Formula	Symmetry	System	Functional	Remark	Result
free pair of neutral helium and tungsten atoms	-	lowest-energy electronic solution found	scalar-relativistic r2SCAN	-	highest occupied molecular orbital energy at a separation of 0.1 Å -5.08 eV; highest occupied molecular orbital energy at a separation of 0.125 Å -5.15 eV; highest occupied molecular orbital energy at a separation of 0.15 Å -5.13 eV; highest occupied molecular orbital energy at a separation of 0.2 Å -5.12 eV; highest occupied molecular orbital energy at a separation of 0.25 Å -5.16 eV; highest occupied molecular orbital energy at a separation of 0.3 Å -5.21 eV
the gas-phase ion-pair formation e⁻ + Si2H4 → SiH2⁺ + SiH2⁻ + e⁻	-	parent molecule: disilene	ωB97M-V//ωB97X-D3(BJ)	not checked against measurements	minimum energy thermochemically required for the reaction at 0 K 10.40 eV
Cu segregated to the Σ3 (112)[1-10] coherent twin STGB in body-centred cubic Mo	-	on Mo sites, solute coverage 1.37 atoms/nm²	DFT-r2SCAN	-	shortest copper-molybdenum distance 2.66 Å; Bader partial charge on the Cu solute -0.41 e; expansion normal to the boundary relative to the clean boundary -0.03 Å
aqueous acid attack by H<sub>3</sub>O⁺ on cluster-modeled SnO<sub>2</sub> (Sn(OH)<sub>3</sub>-OSn(OH)<sub>3</sub>) with hydrolytic Sn-O bond rupture	-	4 extra explicit H2O, [etchant] = 1 M, hydrolysis pathway	PBE0-D3(BJ)/SMD//B3LYP-D4	this method missed its lab check; the change with temperature is unreliable; the metal has fewer neighbors than in many solids, so may react far more easily than its film; the metal may hold too few waters; ωB97M-V's barriers on metals are below measured ones; forms with a further bridge, which can be much lower, were left out	log10 of the Eyring rate constant per bond (s⁻¹) at 80 °C and 1 M etchant 6.8; log10 of the Eyring rate constant per bond (s⁻¹) at 160 °C and 1 M etchant 7.9
niobium monosulfide	P-6m2, #187	geometry optimized at the r²SCAN level	PBEsol + Boltzmann transport with a constant mean free path	the same calculation in r2SCAN missed its lab check	apparent Hall density at T = 295 K based on the magnitude of the average R<sub>H</sub> 6.18 ×10²² cm⁻³; μ<sub>Hall</sub>/ℓ (T = 295 K, MFP ℓ in nm) 1.25 cm² V⁻¹ s⁻¹
bare C54-TiSi2(001)	-	inhibitor layer of ethanol (bound by EtOH → C2H5O* + H*), 1.57 nm² cell	optB88-vdW//r2SCAN+rVV10	r2SCAN+rVV10 missed its lab check on layers' densities and losses; the slab has a lower form	saturation coverage, until sites run out or further molecules gain over 1.2 eV less than the first 5.1 molecules per nm²
α-quartz silica	P3<sub>2</sub>21, #154	carbon-oxygen pair (C<sub>Si</sub>–O<sub>i</sub>), charge -1, spin 1/2, about C1 symmetry, nucleus: O with 2 Si at 1.58 to 1.71 Å, 2.34 Å from the atom with the most spin	DFT-HSE06	this charge is never the stable one	p contribution to the site's PAW-sphere spin magnetisation 0.032 electrons
beta-silicon nitride	-	phosphorus-hydrogen pair (P<sub>Si</sub>–H<sub>i</sub>), N↑ − N↓ equivalent to 0 μB at q = +2 and 1 μB at q = +1, higher-lying local minimum at q = +1	DFT-r2SCAN	one charge is never the lowest (negative U); the pair isn't bound at some charges; such barriers missed their lab check, and real ones can be far lower	classical barrier for hole capture at charge state +1 (configuration-coordinate diagram) 0.37 eV
the reaction W(CO)6(g) + 2 SiH3CH3(g) → WSi2(s) + 6 CO(g) + 2 H2(g) + 2 CH4(g)	-	-	ωB97M-V with measured sublimation enthalpies and rev-vdW-DF2's formation energy of the solid	this method missed its lab check	enthalpy change of the reaction at 298 K 0.63 eV
reaction [Al(H<sub>2</sub>O)<sub>6</sub>]³⁺ + C<sub>2</sub>H<sub>4</sub>NO<sub>2</sub>⁻ ⇌ [Al(C<sub>2</sub>H<sub>4</sub>NO<sub>2</sub>)(H<sub>2</sub>O)<sub>4</sub>]²⁺ + 2 H<sub>2</sub>O in aqueous solution	-	ligand, in any protonation state: acetohydroxamate	PBE0-D3(BJ)/SMD//B3LYP-D4 with 12 explicit outer waters	the same calculation in ωB97M-V/SMD missed its lab check; the method's mean absolute error on like measurements is 2.2 log units	log10 of the association constant at 25 °C 10.3
clean Pt(111)	-	reaction [C6H6N]H* + Hf(NMe2)4 → [C6H6N]Hf(NMe2)3* + HNMe2 (Hf(NMe2)4 = tetrakis(dimethylamido)hafnium) at a full inhibitor layer of aniline (bound by aniline → aniline*; 1.8 per nm²), 1.67 nm² supercell	optB88-vdW//r2SCAN+rVV10	not checked against measurements	TS energy relative to separated reactants -0.62 eV; reaction barrier from the adsorbed state 0.68 eV; reaction energy to the adsorbed products, relative to the separated reactants -1.55 eV; ΔE<sub>rxn</sub> (separated reactants → separated products) -0.51 eV
θ-CuAl<sub>2</sub> (101)[010] STGB containing Ni substituted for Al	-	areal solute density 1.08 atoms/nm²	r2SCAN + Landauer transport	this method missed its lab check on pure metals' clean boundaries; a lower structure of the clean boundary exists; may not be converged	ΔRA relative to the clean boundary -0.029 fΩ m²; area-specific resistance 0.640 fΩ m²; average electron reflection coefficient 38.5 %; Landauer conductance per unit area 0.6009 ×10¹⁵ S/m²
m-hafnium oxide	-	lanthanum-vacancy pair (LaHf–VO), charge -2, spin 1/2, on the O site with 3 Hf at a mean 2.08 Å, about C1 symmetry, nucleus: O with 4 Hf at 2.15 to 2.31 Å, 3.96 Å from the atom with the most spin	r2SCAN on HSE06 geometries	-	eQV_zz/h at the ¹⁷O nucleus -0.79 MHz; net spin within the atom's Voronoi cell 0.024 electrons
the gas-phase ligand exchange ZrCl4 + SiH3N(CH3)2 → Zr(N(CH3)2)Cl3 + SiH3Cl	-	-	transition-state theory with Eckart tunneling on PW6B95-D3(BJ)//ωB97X-D3(BJ)	not checked against measurements	base-10 logarithm of the limiting high-pressure rate constant k<sub>∞</sub> in cm³ molecule⁻¹ s⁻¹ at 100 °C -18.8; base-10 logarithm of the limiting high-pressure rate constant k<sub>∞</sub> in cm³ molecule⁻¹ s⁻¹ at 200 °C -18.0; base-10 logarithm of the limiting high-pressure rate constant k<sub>∞</sub> in cm³ molecule⁻¹ s⁻¹ at 300 °C -17.5; base-10 logarithm of the limiting high-pressure rate constant k<sub>∞</sub> in cm³ molecule⁻¹ s⁻¹ at 400 °C -17.1
SnCu<sub>3</sub>	P6<sub>3</sub>/mmc, #194	geometry optimized at the r²SCAN level	DFT-HSE06	-	G/A (ballistic) across (0001) 0.716 ×10¹⁵ S/m²; G/A (ballistic) across (10-10) 0.728 ×10¹⁵ S/m²; G/A (ballistic) across (11-20) 0.748 ×10¹⁵ S/m²; G/A (ballistic) across (10-11) 0.763 ×10¹⁵ S/m²
scission of chain-like *C6 into *CCCC and *C2 on the Al/Rh-terminated (110) facet of RhAl	-	chain-C6: a chain of bare carbon atoms	optB88-vdW//rev-vdW-DF2	not checked against measurements	reaction energy for separately adsorbed reactants and products 0.40 eV